Simulation summary

## BaZnCo2F8 in P-1
r2SCAN+U results
elastic constant (C44): 25.1 GPa
elastic constant (C55): 28.2 GPa
elastic constant (C66): 39.4 GPa
elastic constant (C14): 6.1 GPa
elastic constant (C15): -12.2 GPa
elastic constant (C16): 8.2 GPa

## C5H12CuN2O4 in P-1
r2SCAN+rVV10 results
elastic constant (C44): 10.3 GPa
elastic constant (C55): 10.9 GPa
elastic constant (C66): 7.4 GPa
elastic constant (C14): -1.7 GPa
elastic constant (C15): -1.3 GPa
elastic constant (C16): 0.5 GPa

## Ba-Pd-Zn compound Ba3Pd3Zn in C2/m, No. 12
r2SCAN results
elastic constant (C44): 15.9 GPa
elastic constant (C55): 17.6 GPa
elastic constant (C66): 18.1 GPa
elastic constant (C15): -3.2 GPa
elastic constant (C25): -0.4 GPa
elastic constant (C35): -2.8 GPa

## barium aluminum fluoride (Ba2AlF7) in C2/c, No. 15
r2SCAN results
elastic constant (C44): 21.0 GPa
elastic constant (C55): 17.5 GPa
elastic constant (C66): 20.6 GPa
elastic constant (C15): 4.1 GPa
elastic constant (C25): -6.3 GPa
elastic constant (C35): -3.4 GPa

## Mg2NbN3 in C2/c
r2SCAN results
elastic constant (C46): -31.7 GPa

## cesium sodium hexacyanocobaltate(III) in P21/c, No. 14
r2SCAN results
elastic constant (C44): 7.3 GPa
elastic constant (C55): 6.0 GPa
elastic constant (C66): 13.0 GPa
elastic constant (C15): -0.3 GPa
elastic constant (C25): -0.1 GPa
elastic constant (C35): 0.2 GPa

## lanthanum palladium silicide (LaPd3Si2) in C2/m, No. 12
r2SCAN results
elastic constant (C44): 67.0 GPa
elastic constant (C55): 46.7 GPa
elastic constant (C66): 55.5 GPa
elastic constant (C15): 5.5 GPa
elastic constant (C25): 8.8 GPa
elastic constant (C35): -13.4 GPa

## nickel tin fluoride (NiSnF4) in P-1, No. 2
r2SCAN+U results
elastic constant (C11): 81.2 GPa
elastic constant (C12): 27.3 GPa
elastic constant (C13): 19.3 GPa
elastic constant (C22): 85.6 GPa
elastic constant (C23): 18.6 GPa
elastic constant (C33): 67.7 GPa

## lanthanum nickel silicide (LaNiSi3) in I4mm, No. 107
r2SCAN results
elastic constant (C11): 191 GPa
elastic constant (C12): 74.0 GPa
elastic constant (C13): 73.0 GPa
elastic constant (C33): 211 GPa
elastic constant (C44): 84.9 GPa
elastic constant (C66): 74.0 GPa

## W-Rh-Ir compound WRh2Ir in Ama2, No. 40
r2SCAN results
elastic constant (C11): 614 GPa
elastic constant (C12): 222 GPa
elastic constant (C13): 215 GPa
elastic constant (C22): 566 GPa
elastic constant (C23): 204 GPa
elastic constant (C33): 569 GPa

## C14H26NiO6 in P-1
r2SCAN+rVV10 results
elastic constant (C44): 6.4 GPa
elastic constant (C55): 10.1 GPa
elastic constant (C66): 11.5 GPa
elastic constant (C14): 3.2 GPa
elastic constant (C15): 0.1 GPa
elastic constant (C16): 2.7 GPa

## cobalt metavanadate in P21/c, No. 14
r2SCAN+U results
elastic constant (C11): 177 GPa
elastic constant (C12): 92.0 GPa
elastic constant (C13): 83.6 GPa
elastic constant (C22): 149 GPa
elastic constant (C23): 76.2 GPa
elastic constant (C33): 297 GPa

## indium chromium tin fluoride (InCrSnF6) in P3m1, No. 156
r2SCAN+U+rVV10 results
elastic constant (C11): 63.4 GPa
elastic constant (C12): 38.6 GPa
elastic constant (C13): 13.1 GPa
elastic constant (C33): 20.0 GPa
elastic constant (C44): 16.4 GPa
elastic constant (C14): 2.0 GPa

## Ce2Ni5C3 in P4/mbm
r2SCAN results
elastic constant (C11): 289 GPa
elastic constant (C12): 145 GPa
elastic constant (C13): 82.0 GPa
elastic constant (C33): 205 GPa
elastic constant (C44): 33.6 GPa
elastic constant (C66): 70.7 GPa

## C6H9N3O5S in Cc, No. 9
r2SCAN+rVV10 results
elastic constant (C44): 6.8 GPa
elastic constant (C55): 4.9 GPa
elastic constant (C66): 6.7 GPa
elastic constant (C15): -0.7 GPa
elastic constant (C25): 1.4 GPa
elastic constant (C35): 2.3 GPa

## Ca3Au4Ge2 in C2/m
r2SCAN results
elastic constant (C46): -6.7 GPa